DFT results

LaSnPb2 in P4/mmm; DFT-r2SCAN (remark: doubtful: it includes the strain energy of another functional's geometry); excess enthalpy over a mechanical mixture of Pm-3m LaSn3 and Pm-3m LaPb3: 5.133 meV/atom